Pd₄Y₃ [R3̄] (r2SCAN structure) was studied in PBEsol + Boltzmann transport with a constant mean free path (remark: not checked against measurements), where its transverse orbital magnetoresistance Δρ/ρ (averaged over three axes, with field times mean free path at 100 T nm) equals 3.2 %, its transverse orbital magnetoresistance Δρ/ρ (averaged over three axes, with field times mean free path at 1000 T nm) equals 62 %, its longitudinal orbital magnetoresistance Δρ/ρ (averaged over three axes, with field times mean free path at 100 T nm) equals 1.8 % and its longitudinal orbital magnetoresistance Δρ/ρ (averaged over three axes, with field times mean free path at 1000 T nm) equals 30 %. filled skutterudite Fe₄LaP₁₂ (r2SCAN structure) was studied in LAK + Boltzmann transport with a constant mean free path (remark: not checked against measurements), where its transverse orbital magnetoresistance Δρ/ρ (averaged over three axes, with field times mean free path at 100 T nm) equals 0.63 %, its transverse orbital magnetoresistance Δρ/ρ (averaged over three axes, with field times mean free path at 1000 T nm) equals 22 %, its longitudinal orbital magnetoresistance Δρ/ρ (averaged over three axes, with field times mean free path at 100 T nm) equals 0.44 % and its longitudinal orbital magnetoresistance Δρ/ρ (averaged over three axes, with field times mean free path at 1000 T nm) equals 12 %. Within r2SCAN + Boltzmann transport with a constant mean free path, GaSrGe [P6₃/mmc] (r2SCAN structure) (remark: not checked against measurements) is found to have a transverse orbital magnetoresistance Δρ/ρ (averaged over three axes, with field times mean free path at 100 T nm) of 0.73 %, a transverse orbital magnetoresistance Δρ/ρ (averaged over three axes, with field times mean free path at 1000 T nm) of 31 %, a longitudinal orbital magnetoresistance Δρ/ρ (averaged over three axes, with field times mean free path at 100 T nm) of 0.28 % and a longitudinal orbital magnetoresistance Δρ/ρ (averaged over three axes, with field times mean free path at 1000 T nm) of 12 %. ZnAu₃ [Cmce] (r2SCAN structure, axes c < b < a) was studied in PBEsol + Boltzmann transport with a constant mean free path (remark: not checked against measurements), where its transverse orbital magnetoresistance Δρ/ρ (averaged over three axes, with field times mean free path at 100 T nm) equals 6.0 %, its transverse orbital magnetoresistance Δρ/ρ (averaged over three axes, with field times mean free path at 1000 T nm) equals 110 %, its longitudinal orbital magnetoresistance Δρ/ρ (averaged over three axes, with field times mean free path at 100 T nm) equals 2.9 % and its longitudinal orbital magnetoresistance Δρ/ρ (averaged over three axes, with field times mean free path at 1000 T nm) equals 41 %. Within r2SCAN + Boltzmann transport with a constant mean free path, CaF2-type cobalt disilicide (r2SCAN structure) (remark: not checked against measurements) is found to have a transverse orbital magnetoresistance Δρ/ρ (averaged over three axes, with field times mean free path at 100 T nm) of 0.18 %, a transverse orbital magnetoresistance Δρ/ρ (averaged over three axes, with field times mean free path at 1000 T nm) of 6.9 %, a longitudinal orbital magnetoresistance Δρ/ρ (averaged over three axes, with field times mean free path at 100 T nm) of 0.14 % and a longitudinal orbital magnetoresistance Δρ/ρ (averaged over three axes, with field times mean free path at 1000 T nm) of 5.4 %. Cu₂SrGe₂ [I4/mmm] (r2SCAN structure) was studied in HSE06 + Boltzmann transport with a constant mean free path (remark: not checked against measurements), where its transverse orbital magnetoresistance Δρ/ρ (averaged over three axes, with field times mean free path at 100 T nm) equals 0.68 %, its transverse orbital magnetoresistance Δρ/ρ (averaged over three axes, with field times mean free path at 1000 T nm) equals 21 %, its longitudinal orbital magnetoresistance Δρ/ρ (averaged over three axes, with field times mean free path at 100 T nm) equals 0.20 % and its longitudinal orbital magnetoresistance Δρ/ρ (averaged over three axes, with field times mean free path at 1000 T nm) equals 7.5 %. Within LAK + Boltzmann transport with a constant mean free path, CsTe₂O₆ [Fd3̄m] (r2SCAN structure) (remark: not checked against measurements; its Fermi surface is small, so slight doping could change this greatly) is found to have a transverse orbital magnetoresistance Δρ/ρ (averaged over three axes, with field times mean free path at 100 T nm) of 9.6 %, a transverse orbital magnetoresistance Δρ/ρ (averaged over three axes, with field times mean free path at 1000 T nm) of 310 %, a longitudinal orbital magnetoresistance Δρ/ρ (averaged over three axes, with field times mean free path at 100 T nm) of 1.1 % and a longitudinal orbital magnetoresistance Δρ/ρ (averaged over three axes, with field times mean free path at 1000 T nm) of 10 %. Within r2SCAN + Boltzmann transport with a constant mean free path, Li3Zn2Sn4 [P63/mmc] (r2SCAN structure) (remark: not checked against measurements) is found to have a transverse orbital magnetoresistance Δρ/ρ (averaged over three axes, with field times mean free path at 100 T nm) of 3.6 %, a transverse orbital magnetoresistance Δρ/ρ (averaged over three axes, with field times mean free path at 1000 T nm) of 64 %, a longitudinal orbital magnetoresistance Δρ/ρ (averaged over three axes, with field times mean free path at 100 T nm) of 1.1 % and a longitudinal orbital magnetoresistance Δρ/ρ (averaged over three axes, with field times mean free path at 1000 T nm) of 12 %. Within r2SCAN + Boltzmann transport with a constant mean free path, GaCuHf [P6₃/mmc] (r2SCAN structure) (remark: not checked against measurements; the lattice has imaginary phonons at 295 K in one or more functionals) is found to have a transverse orbital magnetoresistance Δρ/ρ (averaged over three axes, with field times mean free path at 100 T nm) of 1.7 %, a transverse orbital magnetoresistance Δρ/ρ (averaged over three axes, with field times mean free path at 1000 T nm) of 36 %, a longitudinal orbital magnetoresistance Δρ/ρ (averaged over three axes, with field times mean free path at 100 T nm) of 1.0 % and a longitudinal orbital magnetoresistance Δρ/ρ (averaged over three axes, with field times mean free path at 1000 T nm) of 17 %. Within LAK + Boltzmann transport with a constant mean free path, BaSb₃ [C2/m] (r2SCAN structure, axes c < b < a) (remark: not checked against measurements; without dispersion, so weakly bound layers or chains may lie too far apart; its Fermi surface is small, so slight doping could change this greatly) is found to have a transverse orbital magnetoresistance Δρ/ρ (averaged over three axes, with field times mean free path at 100 T nm) of 3.0 %, a transverse orbital magnetoresistance Δρ/ρ (averaged over three axes, with field times mean free path at 1000 T nm) of 110 %, a longitudinal orbital magnetoresistance Δρ/ρ (averaged over three axes, with field times mean free path at 100 T nm) of 1.3 % and a longitudinal orbital magnetoresistance Δρ/ρ (averaged over three axes, with field times mean free path at 1000 T nm) of 12 %. Within LAK + Boltzmann transport with a constant mean free path, Nb₅B₆ [Cmmm] (r2SCAN structure, axes a < c < b) (remark: not checked against measurements) is found to have a transverse orbital magnetoresistance Δρ/ρ (averaged over three axes, with field times mean free path at 100 T nm) of 2.2 %, a transverse orbital magnetoresistance Δρ/ρ (averaged over three axes, with field times mean free path at 1000 T nm) of 53 %, a longitudinal orbital magnetoresistance Δρ/ρ (averaged over three axes, with field times mean free path at 100 T nm) of 0.88 % and a longitudinal orbital magnetoresistance Δρ/ρ (averaged over three axes, with field times mean free path at 1000 T nm) of 15 %. Within HSE06 + Boltzmann transport with a constant mean free path, Pt5AlP [P4/mmm] (r2SCAN structure) (remark: not checked against measurements) is found to have a transverse orbital magnetoresistance Δρ/ρ (averaged over three axes, with field times mean free path at 100 T nm) of 1.1 %, a transverse orbital magnetoresistance Δρ/ρ (averaged over three axes, with field times mean free path at 1000 T nm) of 40 %, a longitudinal orbital magnetoresistance Δρ/ρ (averaged over three axes, with field times mean free path at 100 T nm) of 0.25 % and a longitudinal orbital magnetoresistance Δρ/ρ (averaged over three axes, with field times mean free path at 1000 T nm) of 9.7 %. Within HSE06 + Boltzmann transport with a constant mean free path, dinickel phosphide [P6̄2m] (r2SCAN structure) (remark: not checked against measurements) is found to have a transverse orbital magnetoresistance Δρ/ρ (averaged over three axes, with field times mean free path at 100 T nm) of 1.4 %, a transverse orbital magnetoresistance Δρ/ρ (averaged over three axes, with field times mean free path at 1000 T nm) of 37 %, a longitudinal orbital magnetoresistance Δρ/ρ (averaged over three axes, with field times mean free path at 100 T nm) of 0.73 % and a longitudinal orbital magnetoresistance Δρ/ρ (averaged over three axes, with field times mean free path at 1000 T nm) of 19 %. monoclinic cobalt monogermanide (r2SCAN structure, axes b < c < a) was studied in PBEsol + Boltzmann transport with a constant mean free path (remark: not checked against measurements), where its transverse orbital magnetoresistance Δρ/ρ (averaged over three axes, with field times mean free path at 100 T nm) equals 0.72 %, its transverse orbital magnetoresistance Δρ/ρ (averaged over three axes, with field times mean free path at 1000 T nm) equals 22 %, its longitudinal orbital magnetoresistance Δρ/ρ (averaged over three axes, with field times mean free path at 100 T nm) equals 0.36 % and its longitudinal orbital magnetoresistance Δρ/ρ (averaged over three axes, with field times mean free path at 1000 T nm) equals 11 %. IrSn2 [Fm-3m] (r2SCAN structure) was studied in PBEsol + Boltzmann transport with a constant mean free path (remark: not checked against measurements), where its transverse orbital magnetoresistance Δρ/ρ (averaged over three axes, with field times mean free path at 100 T nm) equals 1.5 %, its transverse orbital magnetoresistance Δρ/ρ (averaged over three axes, with field times mean free path at 1000 T nm) equals 25 %, its longitudinal orbital magnetoresistance Δρ/ρ (averaged over three axes, with field times mean free path at 100 T nm) equals 1.7 % and its longitudinal orbital magnetoresistance Δρ/ρ (averaged over three axes, with field times mean free path at 1000 T nm) equals 23 %. Pd₅La₃Si [Imma] (r2SCAN structure, axes a < c < b) was studied in r2SCAN + Boltzmann transport with a constant mean free path (remark: not checked against measurements), where its transverse orbital magnetoresistance Δρ/ρ (averaged over three axes, with field times mean free path at 100 T nm) equals 3.6 %, its transverse orbital magnetoresistance Δρ/ρ (averaged over three axes, with field times mean free path at 1000 T nm) equals 82 %, its longitudinal orbital magnetoresistance Δρ/ρ (averaged over three axes, with field times mean free path at 100 T nm) equals 1.7 % and its longitudinal orbital magnetoresistance Δρ/ρ (averaged over three axes, with field times mean free path at 1000 T nm) equals 32 %.